DFT results

* ordered Mg₀.₅Hg₀.₅SiP₂ [I-4], temperature: 900, carriers: holes, doping: 19: r²SCAN ratio of the maximum p-type power factor along the best axis to the worst-axis power factor at the same carrier concentration (AMSET, 900 K) 1.2, p-type zT_max at 900 K for an assumed κ_lat 1.53, hole deformation potential 1.4 eV, clamped-ion permittivity ε∞ used for AMSET transport calculations 9.7, relative permittivity εr (static, AMSET input) 12.7, effective polar phonon energy 34 meV